DFT results

| Formula | Space group | Method | E<sub>hull</sub> [meV per atom] | Cohesive energy [eV per atom] | ρ<sub>calc</sub> [g/cm^3] |
|---|---|---|---|---|---|
| CsKNbSe2S | C2/m | r2SCAN+rVV10 | 44 | 4.17 | 3.71 |